WSi15N32 [R-3] was studied in r2SCAN, where its formation energy equals -0.51 eV per atom.

Ni2Rh [Immm] was studied in r2SCAN, where its magnetic moment equals 0.87 μB per atom.

A (10-2) slab of BiSb3S6 [P2_1/m] was studied in HSE06, as a correction to r²SCAN+rVV10 (remark: about 0.5 eV less on a face of like energy), where its ionisation energy by HSE06 equals 5.55 eV and its electron affinity by HSE06 equals 4.28 eV.

Within r2SCAN, a (20-1) slab of Ir2Ga5 [C2/c] is found to have a surface energy of 1.01 J/m².

A dilute Cu solute in Sc2Zr3N4 [P-3m1] was studied in r2SCAN, where its heat of solution of Cu equals 2.30 eV, its heat of solution of Cu at saturation equals 2.76 eV, its change of volume by one atom of Cu equals 11.0 Å³ and its excess of the heat at saturation over that from the element equals 0.46 eV.

Ca3(PO4)2 [R-3m] (atoms: as cut) was studied in G₀W₀@r²SCAN, where its calculated band gap by G0W0 equals 8.91 eV.

MoAl31Sb8As24 [Cm] was studied in r²SCAN+rVV10, where its volume equals 24.3 Å³ per atom.

A neutral Ca monovacancy in Ca4Pd4Si3 [C2/c] was studied in r2SCAN, where its change of the net moment by a vacancy equals 0.00 μB.